r2SCAN meta-GGA run on BaRuPb2O6 (R-3), on the lattice of CaRuPb2O6 finished: mean distance to the nearest neighbour = 2.033 Å, mean distance from the Ba site to its 6 nearest neighbours = 2.466 Å
MS0 run on AlGaSe5 (I-4) finished: volume = 26 Å³ per atom
r2SCAN meta-GGA run on Ca4N2HI (R-3m, No. 166) finished: lowest optical phonon at the zone centre (negative if imaginary) = 64.26 cm⁻¹, mean electronic relative permittivity = 5.061, long-wavelength refractive index (mean over directions) = 2.250, birefringence (extraordinary less ordinary index) = -0.013
DFT (PBEsol) run on CaAgGe (P6_3/mmc, No. 194) finished: formation energy = -0.5 eV per atom